Calculated properties

| formula | space group | theory | remark | ΔE_f [eV per atom] |
|---|---|---|---|---|
| SrGa2S4 | I422 | DFT (PBEsol) | - | -1.2 |
| Sc2Pd9Te | P4/mmm | DFT (PBEsol) | - | -0.7 |
| SrLaCuSe3 | P2_1/m | PET-OMAD-S (machine-learned potential) | - | -1.5 |
| BaGaAlSeS3 | Aem2 | r²SCAN+D3(BJ) | doubtful: it includes the strain energy of another functional's geometry | -1.6 |